First-principles data

We ran an optimally tuned hybrid (PBE-based) on Ag2Ga2Te3S (space group C2) and found that its tuned share of exact exchange at short range is 29.8 % and its spread of the Wannier function that it's tuned on is 3.21 Å². When Ag3PO4 (silver phosphate) (space group P-3m1, #164) is calculated with an optimally tuned hybrid (PBE-based), the tuned share of exact exchange at short range is 37.4 % and the spread of the Wannier function that it's tuned on is 1.03 Å². We ran an optimally tuned hybrid (PBE-based) on ordered CdTe0.5Se0.5 (space group P-4m2, #115) and found that its tuned share of exact exchange at short range is 34.3 % and its spread of the Wannier function that it's tuned on is 3.44 Å². We ran an optimally tuned hybrid (PBE-based) on BaHgS2 (space group Pmc21, #26) and found that its tuned share of exact exchange at short range is 29.8 % and its spread of the Wannier function that it's tuned on is 2.69 Å². When BaBi2O6 (space group P-31m) is calculated with an optimally tuned hybrid (PBE-based), the tuned share of exact exchange at short range is 19.9 % and the spread of the Wannier function that it's tuned on is 3.03 Å². When zinc-blende indium phosphide is calculated with an optimally tuned hybrid (PBE-based), the tuned share of exact exchange at short range is 21.8 % and the spread of the Wannier function that it's tuned on is 3.82 Å². We ran an optimally tuned hybrid (PBE-based) on Hg2Zn2TeSe3 (space group C2, #5) and found that its tuned share of exact exchange at short range is 29.5 % and its spread of the Wannier function that it's tuned on is 3.87 Å². We ran an optimally tuned hybrid (PBE-based) on CuAu2VTe4 (space group P-42m, #111) and found that its tuned share of exact exchange at short range is 7.9 % and its spread of the Wannier function that it's tuned on is 3.33 Å². When Ba3Ti2O7 (space group Fmm2, #42) is calculated with an optimally tuned hybrid (PBE-based), the tuned share of exact exchange at short range is 21.4 % and the spread of the Wannier function that it's tuned on is 1.63 Å². When InNb3O9 (space group P21, #4) is calculated with an optimally tuned hybrid (PBE-based), the tuned share of exact exchange at short range is 20.7 % and the spread of the Wannier function that it's tuned on is 1.17 Å². We ran an optimally tuned hybrid (PBE-based) on Tl2SnSb2Se6 (space group P-3, #147) and found that its tuned share of exact exchange at short range is 23.5 % and its spread of the Wannier function that it's tuned on is 3.80 Å². We ran an optimally tuned hybrid (PBE-based) on La3CuSnSe7 (space group P63, #173) and found that its tuned share of exact exchange at short range is 29.7 % and its spread of the Wannier function that it's tuned on is 2.93 Å². When zinc-blende CuCl (space group F-43m) is calculated with an optimally tuned hybrid (PBE-based), the tuned share of exact exchange at short range is 32.8 % and the spread of the Wannier function that it's tuned on is 1.24 Å². When CsY2CuS4 (space group Cmcm) is calculated with an optimally tuned hybrid (PBE-based), the tuned share of exact exchange at short range is 33.6 % and the spread of the Wannier function that it's tuned on is 2.55 Å². When orthorhombic perovskite calcium hafnate is calculated with an optimally tuned hybrid (PBE-based), the tuned share of exact exchange at short range is 28.1 % and the spread of the Wannier function that it's tuned on is 1.11 Å². When SbAsSe3 (space group Pnma) is calculated with an optimally tuned hybrid (PBE-based), the tuned share of exact exchange at short range is 18.9 % and the spread of the Wannier function that it's tuned on is 4.26 Å². When CdAsP (space group I212121, #24) is calculated with an optimally tuned hybrid (PBE-based), the tuned share of exact exchange at short range is 23.3 % and the spread of the Wannier function that it's tuned on is 4.31 Å². When BaPtO3 (space group P63mc) is calculated with an optimally tuned hybrid (PBE-based), the tuned share of exact exchange at short range is 19.9 % and the spread of the Wannier function that it's tuned on is 1.32 Å². We ran an optimally tuned hybrid (PBE-based) on NaAgF4 (space group I4/mcm, #140) and found that its tuned share of exact exchange at short range is 35.3 % and its spread of the Wannier function that it's tuned on is 0.55 Å².